Calculated properties

With WC, we obtain for MgAg2Zn (space group P4/mmm) (remark: doubtful) an average band velocity magnitude at EF of 12.40 10⁵ m/s.
Calculations on AlCr₈ (space group I4/mmm) with DFT (r2SCAN) yield a cell length a of 8.566 angstrom, a c of 2.829 angstrom, a ρ of 7.087 g/cm³, a nearest-neighbor distance averaged over all atoms of 2.405 angstrom, a shortest Cr nearest-neighbour distance of 2.316 angstrom and a maximum distance from Cr to its first-shell neighbors of 2.986 angstrom.
With DFT (r2SCAN), we obtain for AuCdMg₂Zn₄ (space group Pm) an electronic DOS in a window of about ±0.2 eV centered on the Fermi energy of 0.366 states/eV per atom.
With PBEsol+D3, we obtain for Ba3OS2 (space group P-3m1) (P3m1 order with 17% unlike pairs) a harmonic average of the effective mass of holes over crystal directions of 0.682 m_e.
Calculations on GaSn (space group P-6m2) with MS-PBEl yield a calculated Eg of 0.00 eV.
With optB88-vdW, we obtain for germanium monoselenide (GeSe) (space group P6₃/mmc) (ε_biax = +2.4% in the (10-10) plane) an electronic DOS in a window of about ±0.2 eV centered on the Fermi energy of 0.187 states/eV per atom and an average band velocity magnitude at EF of 4.328 10⁵ m/s.
Calculations on bismuth nickel oxide (BiNiO₃) (space group R3m) with DFT-LDA yield a magnetization M of 0.00 μB/atom.
With hybrid DFT (HSE06), we obtain for Pb₃SSe₃Zn (space group Amm2) (P = 1 GPa) a calculated minimum direct band gap of 0.823 eV.